Simulation summary

Calculations on MgV2O5 (Cmcm) with HSE06 yield a computed E_g (direct) of 3.86 eV.